We ran RPBE on rescaled r2SCAN geometries on cleavage through a sheet of Pb on Ru sites in the (0001) plane of Ru (P63/mmc) (3.95 Pb per nm² or 1 per 4 primitive cells of the plane, neutral cell, cut between atomic planes 2.13 Å apart) (remark: not checked against measurements; may be of another magnetic state) and found that its change in work of separation per Pb solute atom vs. the undoped crystal, without surface relaxation is -2.30 eV, its σ_max of the rigid traction–separation curve (estimated at the r²SCAN peak position) is 26.4 GPa and its estimated change in peak cohesive stress (σ_max − σ_max,pure)/σ_max,pure at the r2SCAN peak-traction opening is -24.5 %.